DFT results

1. a-SiN:H ([H] = 20 at.%, cell composition Si44N62H26), one CO molecule, at the diffusion-path bottleneck for a single cell, surrounding ring of 9 Si and 9 N, nearest atom of the undisturbed glass 1.26 Å from the centre, closest gas–glass pair O–H at 2.07 Å: transition-state theory on r2SCAN+rVV10 (remark: not checked against measurements; the glass is a bond-switching model; for the intact gas, which may also react with the glass; uncertain by an order of magnitude or more; a real film may be far more permeable) log₁₀[P/(mol m⁻¹ s⁻¹ Pa⁻¹)] (that cell, dilute gas, 25 °C) -47.9, log₁₀[P/(mol m⁻¹ s⁻¹ Pa⁻¹)] (that cell, dilute gas, 200 °C) -36.1, log₁₀[P/(mol m⁻¹ s⁻¹ Pa⁻¹)] (that cell, dilute gas, 400 °C) -30.1